* RbAlSbH (R3m, No. 160), (11-20) face, 4.4 Å slab: r2SCAN+SOC (remark: doubtful: it includes the strain energy of another functional's geometry) surface energy 0.36 J/m²
* Ni₄CuSn (C2/m, No. 12), (110) face, 13.0 Å slab: BEEF-vdW (remark: doubtful: it includes the strain energy of another functional's geometry) surface energy 1.84 J/m²
* Y₄PdNi (C2/c, No. 15), (001) face, 7.7 Å slab: DFT (r2SCAN) surface energy 1.09 J/m²
* ZnMoF₆ (R-3, No. 148), (11-20) face, 7.8 Å slab: DFT (r2SCAN) surface energy 0.62 J/m²
* Sr₃ZnIn (Cmcm, No. 63), (001) face, 8.5 Å slab: hybrid DFT (HSE06) (remark: doubtful: it includes the strain energy of another functional's geometry) surface energy 0.51 J/m²
* NbW₂Mo₃ (Cmmm, No. 65), (010) face, 9.5 Å slab: hybrid DFT (HSE06) (remark: doubtful: it includes the strain energy of another functional's geometry) surface energy 4.46 J/m²
* GdFe₂B₂ (I4/mmm, No. 139), (101) face, 10.0 Å slab: DFT (r2SCAN) (remark: doubtful: this method may have relaxed the cell to another structure than the given one) surface energy 2.22 J/m²
* MnCo₂ (Cmcm, No. 63), (001) face, 7.8 Å slab: DFT (PBEsol) (remark: doubtful) surface energy 3.08 J/m²
* MgYAu₂Zn₂ (P-3m1, No. 164), (11-20) face, 4.4 Å slab: r2SCAN+D3(BJ) surface energy 1.39 J/m²
* WMoAl2 (P4mm), (110) surface, 4.6 Å film: DFT-LDA (remark: doubtful: it includes the strain energy of another functional's geometry) surface energy 2.02 J/m²
* TaNbWMo (P4mm, No. 99), (110) face, 6.8 Å slab: r2SCAN+SOC (remark: doubtful: it includes the strain energy of another functional's geometry) surface energy 3.01 J/m²
* cadmium fluoride (P4₂/mnm, No. 136), (110) face, 7.2 Å slab: DFT (r2SCAN) surface energy 0.49 J/m²
* Ti3Co2Al3 (P-62m), (10-10) surface, 11.6 Å film: PET-OMat-S (machine-learned potential) surface energy 2.18 J/m²
* BaSrMgPd (R3m, No. 160), (11-20) face, 9.1 Å slab: MACE-MPA-0 (machine-learned potential) surface energy 0.39 J/m²
* Na2CrF4 (P21/c), (010) surface, 18.7 Å film: r2SCAN+rVV10 surface energy 0.58 J/m²
* Ni₂InSn₂ (Pmmn, No. 59), (100) face, 6.6 Å slab: r2SCAN+rVV10 surface energy 0.99 J/m²
* BaIrSnGe (P4/nmm), (100) surface, 4.2 Å film: PET-MAD-S 1.6 (machine-learned potential) surface energy 0.74 J/m²
* WMoGe₂Si₂ (Amm2, No. 38), (010) face, 4.6 Å slab: hybrid DFT (HSE06) (remark: doubtful: it includes the strain energy of another functional's geometry) surface energy 2.18 J/m²
* Ti₂WCo₃Ge₃ (Amm2, No. 38), (010) face, 15.7 Å slab: MACE-MPA-0 (machine-learned potential) surface energy 2.27 J/m²
* full-Heusler ZrNi₂In, (110) face, 6.6 Å slab: MS-PBEl (remark: doubtful: it includes the strain energy of another functional's geometry) surface energy 1.58 J/m²
* CuIn₂PSe₂ (I-4m2, No. 119), (100) face, 6.2 Å slab: DFT-LDA (remark: doubtful: it includes the strain energy of another functional's geometry) surface energy 0.70 J/m²
* Cu₂HgSiSeTe₃ (Cm, No. 8), (010) face, 8.5 Å slab: DFT (r2SCAN) (remark: doubtful: the cells may differ in a second way, such as a distortion that only some of them made, so their differences needn't come from the stated change) surface energy 0.41 J/m²
* YAuSi (P-62m, No. 189), (10-10) face, 6.0 Å slab: DFT (PBEsol) surface energy 1.72 J/m²
* Hg₃STe₂ (I-4m2, No. 119), (100) face, 8.9 Å slab: PET-OMat-S (machine-learned potential) surface energy 0.09 J/m²